Calculated properties

amorphous mixed oxide of indium, gallium and zinc in the atomic proportions 2:3:1, H atom (no metal; nearest O at 2.39 and 2.41 Å; H at 0.748 Å) at an O vacancy holding two H (charge +1; as H2; the missing O was bonded to 1 In, 2 Ga and 1 Zn; nearest metals Ga at 2.1 Å, Ga at 2.3 Å, In at 2.4 Å, Zn at 2.8 Å and Ga at 3.4 Å) by r2SCAN (remark: not checked against measurements; a learned potential made the glass; this form is never the stable one in HSE06) → isotropic hyperfine coupling a_iso(¹H) 14.3 MHz, smallest-magnitude principal value of the ¹H hyperfine tensor 11.0 MHz, principal ¹H hyperfine coupling constant of intermediate magnitude 13.9 MHz, ¹H hyperfine interaction along the principal axis of strongest coupling 18.0 MHz
amorphous InGaZnO4 of low density (5.24 g/cm³), H atom (neighbours Ga at 1.65 Å (which has 4 O), Zn at 1.75 Å (3 O); nearest O at 2.80 and 2.82 Å) at an O vacancy holding one H (charge 0; as H on metal; the missing O was bonded to 1 In, 1 Ga and 1 Zn; nearest metals Ga at 1.7 Å, Zn at 1.9 Å, Zn at 2.9 Å, In at 3.1 Å and In at 3.6 Å) by LAK on r2SCAN geometries (remark: not checked against measurements; a learned potential made the glass; it may ionize in a larger cell) → isotropic hyperfine coupling a_iso(¹H) 8.5 MHz, smallest-magnitude principal value of the ¹H hyperfine tensor 7.7 MHz, principal ¹H hyperfine coupling constant of intermediate magnitude 8.1 MHz, ¹H hyperfine interaction along the principal axis of strongest coupling 9.7 MHz
amorphous gallium-zinc oxide (5:1 Ga:Zn), H atom (neighbours Ga at 1.67 Å (which has 4 O), Ga at 1.94 Å (4 O); nearest O at 2.43 and 2.52 Å) at an O vacancy holding two H (charge +1; as one H on metal and a hydroxyl; the missing O was bonded to 3 Ga; nearest metals Ga at 1.8 Å, Ga at 1.9 Å, Ga at 2.3 Å, Zn at 2.8 Å and Ga at 3.0 Å) by LAK on r2SCAN geometries (remark: not checked against measurements; a learned potential made the glass; this form is never the stable one in HSE06) → isotropic hyperfine coupling a_iso(¹H) 19.4 MHz, smallest-magnitude principal value of the ¹H hyperfine tensor 16.4 MHz, principal ¹H hyperfine coupling constant of intermediate magnitude 17.2 MHz, ¹H hyperfine interaction along the principal axis of strongest coupling 24.6 MHz
amorphous mixed oxide of indium, gallium and zinc in the atomic proportions 1:2:1, H atom (neighbours Zn at 1.64 Å (which has 3 O), Zn at 1.73 Å (3 O); nearest O at 2.76 and 2.88 Å) at an O vacancy holding one H (charge 0; as H on metal; the missing O was bonded to 1 In and 2 Zn; nearest metals Zn at 1.8 Å, Zn at 1.8 Å, In at 2.6 Å, Ga at 3.3 Å and Ga at 3.7 Å) by LAK on r2SCAN geometries (remark: not checked against measurements; a learned potential made the glass; this form is never the stable one in HSE06) → isotropic hyperfine coupling a_iso(¹H) 40.7 MHz, smallest-magnitude principal value of the ¹H hyperfine tensor 36.4 MHz, principal ¹H hyperfine coupling constant of intermediate magnitude 37.0 MHz, ¹H hyperfine interaction along the principal axis of strongest coupling 48.5 MHz
amorphous Ga2O3, hydroxyl's H at interstitial H (charge 0; with one electron trapped on metals) by LAK on r2SCAN geometries (remark: not checked against measurements; a learned potential made the glass; such forms are almost never the stable ones; some sites may ionize in a larger cell) → mean ¹H A_iso over 4 sites -16 MHz, ¹H isotropic hyperfine coupling a_iso (lowest of 4 sites) -26 MHz, highest isotropic hyperfine constant a_iso of ¹H across 4 sites -8 MHz, 1σ spread in A_iso(¹H) across 4 sites 7.00 MHz
amorphous mixed oxide of indium, gallium and zinc in the atomic proportions 2:2:1, H atom (neighbours Zn at 1.66 Å (which has 4 O), Ga at 1.92 Å (4 O); nearest O at 2.10 and 2.51 Å) with the most spin in its sphere at interstitial H (charge 0; as H on metal; nearest metals Zn at 1.7 Å, Ga at 1.9 Å, In at 2.9 Å, Ga at 3.1 Å and In at 3.1 Å) by r2SCAN (remark: a learned potential made the glass; the structure isn't a minimum in HSE06; this form is never the stable one in HSE06) → isotropic hyperfine coupling a_iso(¹H) 638 MHz, smallest-magnitude principal value of the ¹H hyperfine tensor 635 MHz, principal ¹H hyperfine coupling constant of intermediate magnitude 638 MHz, ¹H hyperfine interaction along the principal axis of strongest coupling 643 MHz
amorphous indium-gallium oxide (1:5 In:Ga), H atom (neighbours Ga at 1.65 Å (which has 4 O), Ga at 2.05 Å (5 O); nearest O at 2.52 and 2.62 Å) at an O vacancy holding one H (charge 0; as H on metal; the missing O was bonded to 3 Ga; nearest metals Ga at 1.8 Å, Ga at 2.0 Å, Ga at 2.7 Å, Ga at 3.1 Å and Ga at 3.4 Å) by LAK on r2SCAN geometries (remark: not checked against measurements; a learned potential made the glass; this form is never the stable one in HSE06) → isotropic hyperfine coupling a_iso(¹H) 6.6 MHz, smallest-magnitude principal value of the ¹H hyperfine tensor 5.5 MHz, principal ¹H hyperfine coupling constant of intermediate magnitude 5.9 MHz, ¹H hyperfine interaction along the principal axis of strongest coupling 8.3 MHz
amorphous mixed oxide of indium, gallium and zinc in the atomic proportions 4:1:1, H atom (neighbours Zn at 1.75 Å (which has 4 O), Ga at 1.80 Å (4 O), In at 2.40 Å (4 O); nearest O at 2.52 and 2.55 Å) at an O vacancy holding one H (charge 0; as H on metal; the missing O was bonded to 2 In, 1 Ga and 1 Zn; nearest metals Zn at 1.9 Å, In at 1.9 Å, Zn at 2.7 Å, In at 2.7 Å and In at 3.5 Å) by HSE06 on r2SCAN geometries (remark: not checked against measurements; a learned potential made the glass; it may ionize in a larger cell; this form is never the stable one in HSE06) → isotropic hyperfine coupling a_iso(¹H) 33 MHz, smallest-magnitude principal value of the ¹H hyperfine tensor 31.2 MHz, principal ¹H hyperfine coupling constant of intermediate magnitude 31.5 MHz, ¹H hyperfine interaction along the principal axis of strongest coupling 36.4 MHz
amorphous indium-zinc oxide (1:1 In:Zn), H atom (neighbours Zn at 1.82 Å (which has 4 O), Zn at 1.82 Å (4 O); nearest O at 2.35 and 2.65 Å) at interstitial H (charge 0; as H on metal; nearest metals Zn at 1.8 Å, Zn at 1.8 Å, Zn at 2.9 Å, Zn at 3.1 Å and In at 3.6 Å) by HSE06 on r2SCAN geometries (remark: a learned potential made the glass; this form is never the stable one in HSE06) → isotropic hyperfine coupling a_iso(¹H) 844 MHz, smallest-magnitude principal value of the ¹H hyperfine tensor 842 MHz, principal ¹H hyperfine coupling constant of intermediate magnitude 844 MHz, ¹H hyperfine interaction along the principal axis of strongest coupling 846 MHz
amorphous mixed oxide of indium, gallium and zinc in the atomic proportions 3:2:1, H atom (neighbours In at 2.45 Å (which has 4 O); nearest O at 2.40 and 2.61 Å; H at 0.766 Å) at an O vacancy holding two H (charge +1; as H2; the missing O was bonded to 2 In, 1 Ga and 1 Zn; nearest metals Ga at 2.0 Å, Zn at 2.6 Å, In at 2.8 Å, In at 3.1 Å and In at 3.6 Å) by HSE06 on r2SCAN geometries (remark: not checked against measurements; a learned potential made the glass; it may ionize in a larger cell; this form is never the stable one in HSE06) → isotropic hyperfine coupling a_iso(¹H) 129 MHz, smallest-magnitude principal value of the ¹H hyperfine tensor 127 MHz, principal ¹H hyperfine coupling constant of intermediate magnitude 128 MHz, ¹H hyperfine interaction along the principal axis of strongest coupling 133 MHz
amorphous Ga-Zn oxide (Ga:Zn = 1:1), H atom (neighbours Zn at 1.77 Å (which has 3 O), Zn at 1.87 Å (4 O); nearest O at 2.51 and 2.60 Å) with the most spin in its sphere at interstitial H (charge 0; as H on metal; nearest metals Zn at 1.8 Å, Zn at 1.9 Å, Zn at 3.0 Å, Ga at 3.2 Å and Zn at 3.3 Å) by HSE06 on r2SCAN geometries (remark: a learned potential made the glass; the structure isn't a minimum in HSE06; this form is never the stable one in HSE06) → isotropic hyperfine coupling a_iso(¹H) 884 MHz, smallest-magnitude principal value of the ¹H hyperfine tensor 883 MHz, principal ¹H hyperfine coupling constant of intermediate magnitude 883 MHz, ¹H hyperfine interaction along the principal axis of strongest coupling 886 MHz
amorphous In-Ga-Zn oxide (In:Ga:Zn = 5:1:6), H atom (neighbours Zn at 1.72 Å (which has 3 O), Zn at 1.79 Å (3 O); nearest O at 2.58 and 2.65 Å) with the most spin in its sphere at interstitial H (charge 0; as H on metal; nearest metals Zn at 1.7 Å, Zn at 1.8 Å, Ga at 2.9 Å, In at 3.0 Å and Zn at 3.1 Å) by r2SCAN (remark: a learned potential made the glass; the structure isn't a minimum in HSE06; this form is never the stable one in HSE06) → isotropic hyperfine coupling a_iso(¹H) 467 MHz, smallest-magnitude principal value of the ¹H hyperfine tensor 466 MHz, principal ¹H hyperfine coupling constant of intermediate magnitude 467 MHz, ¹H hyperfine interaction along the principal axis of strongest coupling 468 MHz
amorphous indium-zinc oxide (1:5 In:Zn), H atom (neighbours Zn at 1.67 Å (which has 3 O), Zn at 1.68 Å (3 O); nearest O at 2.27 and 2.49 Å) at interstitial H (charge 0; as H on metal; nearest metals Zn at 1.7 Å, Zn at 1.7 Å, In at 2.8 Å, Zn at 3.0 Å and In at 3.0 Å) by HSE06 on r2SCAN geometries (remark: a learned potential made the glass; the structure isn't a minimum in HSE06; this form is never the stable one in HSE06) → isotropic hyperfine coupling a_iso(¹H) 412 MHz, smallest-magnitude principal value of the ¹H hyperfine tensor 411 MHz, principal ¹H hyperfine coupling constant of intermediate magnitude 412 MHz, ¹H hyperfine interaction along the principal axis of strongest coupling 413 MHz
amorphous indium-zinc oxide (1:3 In:Zn), H atom (neighbours In at 1.83 Å (which has 4 O), Zn at 1.86 Å (3 O); nearest O at 2.56 and 2.76 Å) at an O vacancy holding two H (charge +1; as two H on metals; the missing O was bonded to 1 In and 3 Zn; nearest metals In at 1.9 Å, Zn at 2.1 Å, Zn at 2.2 Å, Zn at 2.4 Å and In at 3.3 Å) by r2SCAN (remark: a learned potential made the glass; the structure isn't a minimum in HSE06; this form is never the stable one in HSE06) → isotropic hyperfine coupling a_iso(¹H) 9.2 MHz, smallest-magnitude principal value of the ¹H hyperfine tensor 7.4 MHz, principal ¹H hyperfine coupling constant of intermediate magnitude 7.7 MHz, ¹H hyperfine interaction along the principal axis of strongest coupling 12.3 MHz
amorphous In-Ga-Zn oxide (In:Ga:Zn = 4:2:3), H atom (neighbours Zn at 1.72 Å (which has 4 O), In at 2.38 Å (5 O); nearest O at 2.33 and 2.63 Å) with the most spin in its sphere at interstitial H (charge 0; as H on metal; nearest metals Zn at 1.7 Å, In at 2.4 Å, Zn at 3.0 Å, In at 3.2 Å and Zn at 3.2 Å) by HSE06 on r2SCAN geometries (remark: a learned potential made the glass; the structure isn't a minimum in HSE06; this form is never the stable one in HSE06) → isotropic hyperfine coupling a_iso(¹H) 940 MHz, smallest-magnitude principal value of the ¹H hyperfine tensor 938 MHz, principal ¹H hyperfine coupling constant of intermediate magnitude 940 MHz, ¹H hyperfine interaction along the principal axis of strongest coupling 943 MHz
amorphous mixed oxide of indium, gallium and zinc in the atomic proportions 1:3:2, H atom (neighbours Zn at 1.85 Å (which has 4 O); nearest O at 2.33 and 2.50 Å) with the most spin in its sphere at interstitial H (charge 0; as H on metal; nearest metals Zn at 1.9 Å, Zn at 2.5 Å, Ga at 2.5 Å, Zn at 2.7 Å and Ga at 3.0 Å) by HSE06 on r2SCAN geometries (remark: a learned potential made the glass; the structure isn't a minimum in HSE06; this form is never the stable one in HSE06) → isotropic hyperfine coupling a_iso(¹H) 1135 MHz, smallest-magnitude principal value of the ¹H hyperfine tensor 1132 MHz, principal ¹H hyperfine coupling constant of intermediate magnitude 1135 MHz, ¹H hyperfine interaction along the principal axis of strongest coupling 1139 MHz